Simulation summary

Formula  Symmetry  Method  Shear modulus [GPa]  Young's modulus [GPa]
AsI4RbSr3  #11  r²SCAN  8  19
S3TlYZn  #63  r2SCAN+rVV10  16  43